Computed values

formula  space group  system  theory  remark  result
gas-phase reaction [InFCl2]2 → 2 InFCl2  -  -  a collision-limit estimate on PBE0-D3(BJ)  not checked against measurements  log10 of an upper bound on the high-pressure rate constant in s⁻¹ (200 °C) -0.8; log10 of an upper bound on the high-pressure rate constant in s⁻¹ (300 °C) 2.8; log10 of an upper bound on the high-pressure rate constant in s⁻¹ (400 °C) 5.3
amorphous HfO2 with 6.7 OH per nm²  -  reaction O-H* + HfCp(NMe2)3 → O-Hf(C5H5)(NMe2)2* + HNMe2 (HfCp(NMe2)3 = (cyclopentadienyl)tris(dimethylamido)hafnium) at a full inhibitor layer of ethanethiol (bound by EtSH + OH* → C2H5S* + H2O; 3.3 per nm²), 1.19 nm² cell, gas at 10 Pa  transition-state theory on rev-vdW-DF2//r2SCAN+rVV10  not checked against measurements; a surface atom is drawn up, over an unknown barrier; an unconfirmed saddle; one patch of a glass that a learned potential made; with estimated vibrations  Arrhenius activation energy of the reaction from the adsorbed state (250 °C) 0.81 eV; log10 of the rate constant of the reaction from the adsorbed state in s⁻¹ (250 °C) 3.1; log10 of the reverse rate constant in s⁻¹ (250 °C) 7.8; log10 of the reaction probability per collision (250 °C) -9.6
Lu₅Ir₂  C2/c  r2SCAN-optimized geometry with lattice parameters b < c < a  HSE06 + Boltzmann transport with a constant mean free path  the same calculation in r2SCAN missed its lab check  ordinary weak-field Hall coefficient at 295 K (negative if electron-like) (averaged over directions) -6.96 ×10⁻¹⁰ m³/C
gaseous ZrFCl  -  name: chlorofluorozirconium  ωB97X-D3(BJ)  -  Zr-F distance 1.914 Å; Zr-Cl distance 2.359 Å; Cl-Zr-F angle 136 degrees
ion-pair production in the gas phase (e + SiCl(NH₂)₂ → SiCl(NH₂)⁺ + NH₂⁻ + e)  -  -  r2SCAN-D4//ωB97X-D3(BJ)  not checked against measurements  thermochemical threshold energy at 0 K 10.80 eV
reactant complex of the gas-phase ligand exchange Cu(dmap)2 + SiH2Cl2 → Cu(dmap)Cl + SiH2ClOCH(CH2N(CH3)2)(CH3)  -  doublet; dmap: 1-dimethylamino-2-propoxide  ωB97M-V//ωB97X-D3(BJ)  not checked against measurements  enthalpy at 298 K relative to the separated reactants -68.8 kJ/mol
SiO₂ (amorphous, dried, strained and exposed Si, free OH: 1.4/nm²)  -  surface O atom (bonded to Si, and to Al of the adsorbate; 1.8 Å below the adsorbate-free surface's top heavy atom) beside reacted AlMe2(OiPr) (inserted into a surface Si-O bond), adsorption density 0.69 nm⁻²  HSE06 ΔSCF on r2SCAN+rVV10 geometries  its lab check passed, but had no case like this; one small patch, and a learned potential made the glass; the surface is metastable, as it has a lower form; other products may be lower  core-level O 1s binding energy (from the vacuum level of the adsorbate-free surface, calibrated to one measured line) 536.63 eV; core-level O 1s binding-energy shift (relative to the substrate's own line) -1.53 eV
outward migration of hydrogen at Ir(111)  -  H coverage 1.7 nm⁻², lowest-energy subsurface site (depth ≤ 2.15 Å) → lowest-energy adsorption site  RPBE on rescaled rev-vdW-DF2 geometries  -  overall barrier (without zero-point energy) 0.04 eV
bare W(110)  -  bis(cyclopentadienyl)dimethylhafnium adsorbed on a full inhibitor layer of trimethoxy(propyl)silane (bound by Si(nPr)(OMe)3 → SiC5H13O2* + CH2O* + ½ H2; 2.0 per nm²), less one molecule per cell,, 1.48 nm² cell  r2SCAN+rVV10  not checked against measurements; the reference layer relaxed to a lower form  molecular adsorption energy (negative if bound) -1.86 eV
bare molybdenum(110)  -  reaction MoO2Cl2 → MoO2Cl* + Cl* at a full inhibitor layer of trichloro(propyl)silane (bound by Si(nPr)Cl3 → SiC3H7* + 3 Cl*; 2.0 per nm²), less one molecule per cell,, 1.54 nm² supercell, gas pressure 10 Pa  transition-state theory on rev-vdW-DF2//r2SCAN+rVV10  not checked against measurements; an unconfirmed saddle; the inhibitors move aside, over an unknown barrier; the product can fall back, so it assumes a further step that takes 1 s; the reference layer relaxed to a lower form; with estimated vibrations  log10 of the net rate per site in s⁻¹, ignoring competing reactions (250 °C) 2.4; log10 of the net rate per site in s⁻¹, ignoring competing reactions (400 °C) 1.9; log10 of the net rate per site in s⁻¹, ignoring competing reactions (550 °C) 1.6
aqueous [CaF(H2O)7]⁺  -  dodecahedral, singlet  B3LYP-D4/C-PCM with no outer waters  -  bond length from Ca to F 2.408 Å; shortest bond length from Ca to water 2.402 Å; longest bond length from Ca to water 2.560 Å
underdense amorphous InGaZnO₄ of density 4.75 g/cm³  -  O atom (bonded to 1 In, 1 Ga and 1 Zn; 2.68 Å from the defect) at interstitial H (charge -1; as a hydroxyl; nearest metals Ga at 2.4 Å, Zn at 2.6 Å, In at 2.6 Å, Ga at 3.0 Å and Ga at 3.1 Å)  HSE06 on r2SCAN geometries  such values missed their lab check; a learned potential made the glass; metals trap two of the electrons, and in HSE06 such forms are almost never as stable as charge +1; includes a lasting rearrangement of the glass  quadrupole coupling C_Q of ¹⁷O 5.26 MHz
heavily magnesium-doped ZnO (P63mc, 2.78% of the zinc replaced, 1.2×10²¹ dopant atoms/cm³)  -  periodic charge-neutral doping, pristine r2SCAN lattice constants, SOC not included  LAK on r2SCAN geometries  not checked against measurements  band velocity relative to the undoped band's (corrected for the array's band folding, conduction band, at the level that one electron per dopant would reach) 1; spectral weight kept by the unfolded band (conduction band, at the level that one electron per dopant would reach) 99 %; share of the band on Mg (conduction band, at the level that one electron per dopant would reach) 0.3 %; share of the band on the replaced atom before doping (conduction band, at the level that one electron per dopant would reach) 1.2 %
amorphous 1:3:2 indium-gallium-zinc oxide  -  O atom (bonded to 2 Ga and 1 Zn; 3.53 Å from the defect) at interstitial H (charge +1; as a hydroxyl; nearest metals Ga at 2.5 Å, Zn at 2.6 Å, Zn at 2.6 Å, Zn at 2.7 Å and Zn at 2.7 Å)  DFT (r2SCAN)  such values missed their lab check; a learned potential made the glass  quadrupole coupling C_Q of ¹⁷O 4.81 MHz; field-gradient asymmetry η 0.48
amorphous Al2O3 with 7.2 OH per nm²  -  reaction O-H* + Mo(PhEt)2 → O-Mo(PhEt)(PhEt·H)* (Mo(PhEt)2 = bis(ethylbenzene)molybdenum) at a full inhibitor layer of acetylacetone (enol) (bound by Hacac + OH* → C5H7O2* + H2O; 3.6 per nm²), less one molecule per cell,, 1.11 nm² cell  optB88-vdW//r2SCAN+rVV10  not checked against measurements; a lower path may exist; an unconfirmed saddle; one patch of a glass that a learned potential made; the slab has a lower form  transition-state energy (relative to the separated reactants) 2.04 eV; shift of the transition-state energy by the inhibitor (inhibited less uninhibited surface, each at its best site) 2.01 eV
tetragonal PbTiO₃(001) film (space group P4mm) between two short-circuited RuO₂-terminated SrRuO₃(001) electrodes  -  17 cation planes thick, ending in PbO, cubic perovskite SrRuO3 strained to fit the film, abrupt single-domain model, planes counted from the interface that the polarization points away from  r2SCAN+rVV10  not checked against measurements  density of states at the Fermi level in cation plane 1 0.053 per eV per cation; density of states at the Fermi level in cation plane 2 0.016 per eV per cation; density of states at the Fermi level in cation plane 3 0.0017 per eV per cation; density of states at the Fermi level in cation plane 4 0.00048 per eV per cation; density of states at the Fermi level in cation plane 5 3.6e-05 per eV per cation; density of states at the Fermi level in cation plane 6 1.7e-05 per eV per cation